Crystal & Space group & System & Method & Electronic density of states near the Fermi level (within about 0.2 eV) [states/eV per atom] \\
\hline
SnIrS$_4$ & C2/m & freestanding sheet, layer count 2 & HSE06+D3(BJ) & 0.447 \\